DFT results

Ho₃TbLi₄Te₈ (R3̄m) by r2SCAN+rVV10 shifted to the HSE06 gap -> long-wavelength refractive index 2.77, high-frequency relative permittivity 7.69, real part of the complex refractive index at 589 nm 3.16, birefringence Δn at long wavelengths 0.136, birefringence value (Δn) at λ = 589 nm 0.270, optical absorption edge at 1 μm⁻¹ (direct transitions only) 2.80 eV
ZrTiCSe (P63mc) by r2SCAN meta-GGA -> absorptive part of the interband relative permittivity at 0.5 eV 47, absorptive part of the interband relative permittivity at 0.75 eV 41, absorptive part of the interband relative permittivity at 1 eV 35, absorptive part of the interband relative permittivity at 1.25 eV 28, absorptive part of the interband relative permittivity at 1.5 eV 18, absorptive part of the interband relative permittivity at 2 eV 9.8
SnAu₄Sb₃ (Imm2) by r2SCAN meta-GGA -> formation energy from the elements -0.03 eV per atom
Sn₂Ca₃Si₄O₁₄ (C2/c) by r2SCAN meta-GGA -> valence-band separation E_v1 − E_v2 0.00 eV
GaAg₆MgBa₂ (R3̄m) by r2SCAN meta-GGA -> avg. Bader charge (Ba) 1.29 e, avg. Bader charge (Mg) 1.39 e, avg. Bader charge (Ag) -0.68 e, avg. Bader charge (Ga) 0.09 e
Cu₂Y₂La (P4/mbm) by r2SCAN meta-GGA (remark: elastically unstable) -> stiffness coefficient c11 47.0 GPa, stiffness coefficient c12 76.4 GPa, stiffness coefficient c13 45.4 GPa, stiffness coefficient c33 59.6 GPa, stiffness coefficient c44 17.3 GPa, stiffness coefficient c66 18.9 GPa
TiAmCdSbO₇ (Imma) by HSE06 hybrid DFT -> computed bandgap energy 2.54 eV
IrMgB (P6̄m2) by r2SCAN meta-GGA -> λ_dip (reflectance) 570 nm, reflectivity at the dip 36 %